Cr3Ni (Cmmm)
functional: r²SCAN
largest atomic moment: 2.49 μB
magnetisation: 0.00 T
size of the spin polarisation at Fermi level: 0.00 %
lead of parallel spins over the best other order: -264 meV per magnetic atom

LaP2Pd4 (P4_2/mnm)
functional: r²SCAN
volume: 16.7 Å³ per atom

Ag8AsCd16Ga7S32 (Cm), (100) slab
functional: r²SCAN
surface energy: 0.40 J/m²

CaEuN2 (C2/m)
functional: r2SCAN+rVV10
net moment: 0.00 μB per atom

Sr2La2O5 (Cmcm), neutral O vacancy
functional: r²SCAN
change of the net moment by a vacancy: 0.00 μB

WZn3 (Pm-3m)
functional: r²SCAN
volume: 13.9 Å³ per atom

GeSbTe3 (R3m)
functional: r2SCAN+rVV10
volume: 30.2 Å³ per atom

delta-strontium metasilicate
functional: r2SCAN (on a learned potential's structures, which DFT didn't relax again where its forces were small, with any size correction from that potential's own relaxations)
migration barrier for interstitial Cu along the easiest path: 0.782 eV